Calculated properties

HfZr3O8 in C222
functional: SevenNet-l3i5 (machine-learned potential)
minimum optical phonon frequency ω_min at the Γ point (imaginary modes negative): 106.2 cm⁻¹

HfZr2S6 in P-3m1
functional: MACE-MPA-0 (machine-learned potential)
minimum optical phonon frequency ω_min at the Γ point (imaginary modes negative): 42.34 cm⁻¹

HfGe2SiO8 in Pmmm
functional: SevenNet-l3i5 (machine-learned potential)
minimum optical phonon frequency ω_min at the Γ point (imaginary modes negative): 83.12 cm⁻¹

NbW in Cmmm, -1.5% uniaxial strain along [010]
functional: PBEsol
minimum optical phonon frequency ω_min at the Γ point (imaginary modes negative): 163.1 cm⁻¹

NaHF2 in R-3m
functional: optB86b-vdW
minimum optical phonon frequency ω_min at the Γ point (imaginary modes negative): 158.5 cm⁻¹

Ga2AlAs3 in Imm2, +1% biaxial strain in the (001) plane
functional: PET-OMAD-S+D3(BJ) (machine-learned potential)
minimum optical phonon frequency ω_min at the Γ point (imaginary modes negative): 70.37 cm⁻¹

RuRhAl2 in P4/mmm, -1% uniaxial strain along [110]
functional: PBE
minimum optical phonon frequency ω_min at the Γ point (imaginary modes negative): 135.6 cm⁻¹

sphalerite-type CdTe, -4.5% uniaxial strain along [111], other dimensions held
functional: LDA
minimum optical phonon frequency ω_min at the Γ point (imaginary modes negative): 165.3 cm⁻¹

cubic CsO4Cl, +0.5% uniaxial strain along [110]
functional: PBE
minimum optical phonon frequency ω_min at the Γ point (imaginary modes negative): 17.16 cm⁻¹
average high-frequency dielectric constant: 2.088
long-wavelength index of refraction (isotropic average): 1.445
experiment: unstrained CsO4Cl (Pnma): refractive index = 1.479 (at 589 nm)

MgPb3 in Pm-3m
functional: PBE
minimum optical phonon frequency ω_min at the Γ point (imaginary modes negative): 35.97 cm⁻¹

MgHgZn2Te4 in P-4m2, -2.25% uniaxial strain along [100]
functional: PET-OMat-S (machine-learned potential)
minimum optical phonon frequency ω_min at the Γ point (imaginary modes negative): 28.48 cm⁻¹

In3P2As in P3m1, +0.75% biaxial strain in the (0001) plane
functional: PET-OMat-S+D3(BJ) (machine-learned potential)
minimum optical phonon frequency ω_min at the Γ point (imaginary modes negative): 40.40 cm⁻¹

Lu2Zr2O7 pyrochlore
functional: MACE-MPA-0 (machine-learned potential)
minimum optical phonon frequency ω_min at the Γ point (imaginary modes negative): -37.51 cm⁻¹

CdS in P3m1
functional: r2SCAN
minimum optical phonon frequency ω_min at the Γ point (imaginary modes negative): 20.05 cm⁻¹
average high-frequency dielectric constant: 5.481
long-wavelength index of refraction (isotropic average): 2.341
experiment: CdS (wurtzite, P63mc): electronic permittivity = 5.2 (averaged), refractive index = 2.529

In3GaS6 in R3
functional: MACE-MPA-0 (machine-learned potential)
minimum optical phonon frequency ω_min at the Γ point (imaginary modes negative): 57.56 cm⁻¹

MgSiN2 in R3m
functional: LDA
minimum optical phonon frequency ω_min at the Γ point (imaginary modes negative): 202.4 cm⁻¹